Calculated properties

Task: estimate the r²SCAN result for SnTiO₄ (Cmm2) (remark: without LO-TO splitting).
Answer: ω_max(Γ) 792 cm^-1

Task: estimate the r²SCAN result for LaYTi2O5S2 (P4/nmm).
Answer: net magnetization 0.0 μB per atom

Q: What does HSE give for WV₂O₈ (Cmm2)?
A: The computed band-gap energy is 2.4 eV.

Q: What does Meep, on r2SCAN+rVV10 give for SnCd₅Li₆Sb₄ (I4̄)?
A: The ER of the wire-grid polarizer (WGP) at 365 nm is 39.5 dB and the wire-grid polarizer transmittance at 365 nm is 63 %.